LDA predicts that Ti₂WAl₉ (Fmmm, No. 69) has a volume per atom of 14.8 Å^3/atom.